Computed values

1. Sn2InAu [P-3m1]: DFT (PBE) elastic Debye temperature 130.7 K